Calculations on a neutral Y vacancy (site 1 of 2) in Y4SnN2S (P-6m2) (32-atom cell) with DFT (r2SCAN) yield a density of states within about 0.4 eV of the Fermi energy of 0.311 states/eV per atom. Calculations on a neutral Zr vacancy (site 2 of 2) in Zr8ZnN4 (P-1) (26-atom cell) with mTASK yield a density of states within about 0.4 eV of the Fermi energy of 0.494 states/eV per atom. With DFT (PBEsol), we obtain for a Ge-on-In substitution (Ge(In)) (next to 2 N) in In₄N₃As (Pmm2, #25) (site fraction 1/16) a density of states within about 0.4 eV of the Fermi energy of 0.093 states/eV per atom. With hybrid DFT (HSE06), we obtain for a S-on-P substitution (S(P)) (3-fold site) in Y₂Ni₁₂P₇ (P-6, #174) (site fraction 1/14) a density of states within about 0.4 eV of the Fermi energy of 0.356 states/eV per atom. With DFT (PBEsol), we obtain for La₆IrTe₂ (P-62m, #189) a density of states within about 0.4 eV of the Fermi energy of 0.974 states/eV per atom, a G_Hill of 32.12 GPa, an E_VRH of 81.21 GPa, a C11 of 96.70 GPa, a C12 of 41.36 GPa and a C13 of 36.60 GPa. Calculations on Ag₃Au₅Sn₈ (C2/m, #12) with rMS-RPBEl yield a density of states within about 0.4 eV of the Fermi energy of 0.344 states/eV per atom. With DFT (r2SCAN), we obtain for a C-on-P substitution (C(P)) in Mg₂Cu₃P (P6₃/mmc, #194) (site fraction 1/6) a density of states within about 0.4 eV of the Fermi energy of 0.201 states/eV per atom. Calculations on a neutral Ga antisite on the Ti site (Ga(Ti)) in Ti₂ZnGa (P4/mmm, #123) (supercell size: 32 atoms) with DFT (r2SCAN) yield a density of states within about 0.4 eV of the Fermi energy of 0.740 states/eV per atom.